Formula & System & Method & Theoretical band gap [eV] \\
\hline
hemusite (Cu$_6$SnMoS$_8$) & P = 4 GPa & LC-ωPBE & 6.39 \\